When a Si substitutional on P (Si_P) (next to 1 B) in orthorhombic B₃Ga₂P₅ [Imm2, orthorhombic] (1 out of 15) is calculated with r²SCAN, the ΔE_sub is 1.55 eV.

We ran PET-OMat-S (machine-learned potential) on a Cl substitutional on Se (Cl_Se) (site 2 of 4) in trigonal Pt₃Se₈Ta [P3̄m1, trigonal] (1 out of 24) (remark: doubtful: it includes the strain energy of another functional's geometry) and found that its ΔE_sub is 0.11 eV.

When a Ni substitutional on Pt (Ni_Pt) (12-fold site) in hexagonal CoPt₂ [P6̄2m, hexagonal] (1 out of 18) is calculated with MACE-MPA-0 (machine-learned potential), the ΔE_sub is -0.01 eV.

We ran r²SCAN on a Ga substitutional on Al (Ga_Al) (next to 9 Al and 3 Mo) in rhombohedral Al₅Mo [R3̄c, rhombohedral] (1 out of 40) and found that its ΔE_sub is 0.36 eV.

When Al substituting for Ga in TiNb6Ga [Amm2] (1 in 4) is calculated with r²SCAN+SOC (remark: doubtful: it includes the strain energy of another functional's geometry), the ΔE_sub is 0.11 eV.

When a Bi substitutional on Sn (Bi_Sn) in rhombohedral Cd₂HfO₆Sn [R3, rhombohedral] (1 out of 4) is calculated with PET-OMat-S+D3(BJ) (machine-learned potential), the ΔE_sub is 2.74 eV.

We ran LDA on a Pt substitutional on Be (Pt_Be) in wurtzite-derived beryllium silicon nitride (1 out of 8) (remark: doubtful: it includes the strain energy of another functional's geometry) and found that its ΔE_sub is 7.80 eV.

When a Li substitutional on Zn (Li_Zn) in hexagonal NaPZn [P6₃/mmc, hexagonal] (1 out of 8) is calculated with r²SCAN, the ΔE_sub is 0.52 eV.

We ran HSE06 on a Mn substitutional on Cr (Mn_Cr) in orthorhombic chromium pentafluoride [Pbcm, orthorhombic] (1 out of 4) (remark: doubtful: it includes the strain energy of another functional's geometry) and found that its ΔE_sub is 2.17 eV.

We ran HSE06 on an O substitutional on S (O_S) (site 2 of 3) in triclinic Cu₂S₃SeSnZn [P1, triclinic] (1 out of 12) (remark: doubtful: it includes the strain energy of another functional's geometry) and found that its ΔE_sub is -0.36 eV.

We ran PBEsol on a S substitutional on N (S_N) (site 4 of 4) in monoclinic GaN₇Sc₆ [C2/m, monoclinic] (1 out of 21) and found that its ΔE_sub is 1.11 eV.

We ran r²SCAN-L on a Zr substitutional on Sr (Zr_Sr) in cubic perovskite strontium metasilicate (1 out of 8) (remark: doubtful: it includes the strain energy of another functional's geometry) and found that its ΔE_sub is 4.25 eV.

We ran SevenNet-l3i5 (machine-learned potential) on a Zr substitutional on Hf (Zr_Hf) (next to 2 C and 4 N) in tetragonal CHf₃N₂ [P4/mmm, tetragonal] (1 out of 24) and found that its ΔE_sub is 0.18 eV.

We ran MS1 on a Ru substitutional on Co (Ru_Co) (9-fold site) in tetragonal Co₅Sn₇ [I4mm, tetragonal] (1 out of 15) (remark: doubtful: it includes the strain energy of another functional's geometry) and found that its ΔE_sub is -0.02 eV.

When a Pt substitutional on Mn (Pt_Mn) (11-fold site) in hexagonal GeMn₂ [P6₃/mmc, hexagonal] (1 out of 24) is calculated with r²SCAN+rVV10 (remark: doubtful: it includes the strain energy of another functional's geometry), the ΔE_sub is -0.35 eV.

We ran PET-OMat-S (machine-learned potential) on a Nb substitutional on Au (Nb_Au) in purple plague (AuAl₂) (1 out of 8) and found that its ΔE_sub is 2.68 eV.

We ran r²SCAN+D3(BJ) on an As substitutional on P (As_P) (next to 2 Al and 2 B) in monoclinic Al₃B₂GaP₆ [C2, monoclinic] (1 out of 18) (remark: doubtful: the cell isn't fully relaxed) and found that its ΔE_sub is 0.34 eV.

We ran HSE06 on a Rb substitutional on Ba (Rb_Ba) in tetragonal Ag₃BaIn₄ [P4/mmm, tetragonal] (1 out of 4) and found that its ΔE_sub is 1.65 eV.

We ran PET-OMat-S (machine-learned potential) on a Ni substitutional on Co (Ni_Co) (12-fold site) in rhombohedral Co₇Ge₃Si₃Ti₄ [R3m, rhombohedral] (1 out of 14) and found that its ΔE_sub is -0.05 eV.

We ran HSE06 on a Si substitutional on As (Si_As) in tetragonal AsSc₄Se₃ [I4/mmm, tetragonal] (1 out of 4) (remark: doubtful: it includes the strain energy of another functional's geometry) and found that its ΔE_sub is 1.16 eV.

We ran HSE06 on In substituting for Os in Cs2K2OsO4 [C2/m] (1 in 4) (remark: doubtful: it includes the strain energy of another functional's geometry) and found that its ΔE_sub is 1.35 eV.

When a S substitutional on F (S_F) (site 2 of 3) in orthorhombic F₇FrY₂ [Cmmm, orthorhombic] (1 out of 21) is calculated with r²SCAN, the ΔE_sub is 5.72 eV.

We ran r²SCAN on an Ag substitutional on In (Ag_In) in orthorhombic AuIn₂La₃MgPt₂ [Amm2, orthorhombic] (1 out of 8) and found that its ΔE_sub is 0.61 eV.

We ran PBEsol on Si substituting for In in InTe [Fm-3m] (1 in 16) and found that its ΔE_sub is 1.09 eV.

When a Sc substitutional on Ti (Sc_Ti) in rhombohedral Al₈Hf₃Ti [R3m, rhombohedral] (1 out of 4) is calculated with HSE06, the ΔE_sub is -0.38 eV.

When a Si substitutional on Ga (Si_Ga) (5-fold site) in orthorhombic Al₄Ba₂CuGa₃ [C222, orthorhombic] (1 out of 9) is calculated with PET-MAD-S 1.6 (machine-learned potential), the ΔE_sub is 0.23 eV.

When Mo substituting for W (3-fold site) in Nb2WAlC2 [P3m1] (1 in 8) is calculated with r²SCAN+rVV10 (remark: doubtful: the cells may differ in a second way, such as a distortion that only some of them made, so their differences needn't come from the stated change), the ΔE_sub is -0.45 eV.

We ran r²SCAN on a Te substitutional on Cu (Te_Cu) in infinite-layer CuO₂Sr [P4/mmm, tetragonal] (1 out of 8) and found that its ΔE_sub is 0.43 eV.

We ran HSE06 on Mo substituting for Ge (next to 3 Co and 6 Ti) in TiCoGe [P31m] (1 in 9) (remark: doubtful: it includes the strain energy of another functional's geometry) and found that its ΔE_sub is 5.06 eV.

We ran LDA on a Pb substitutional on Ag (Pb_Ag) in tetragonal AgAlHg₂Te₄ [I4̄2m, tetragonal] (1 out of 4) (remark: doubtful: it includes the strain energy of another functional's geometry) and found that its ΔE_sub is 0.64 eV.

We ran PBEsol on a Ta substitutional on Nb (Ta_Nb) in trigonal F₆GaNb [P312, trigonal] (1 out of 6) (remark: doubtful) and found that its ΔE_sub is -0.75 eV.

When a Se substitutional on S (Se_S) (site 6 of 8) in monoclinic Hf₂S₈TaZr [Cm, monoclinic] (1 out of 16) is calculated with OFR2 (remark: doubtful: it includes the strain energy of another functional's geometry), the ΔE_sub is 0.41 eV.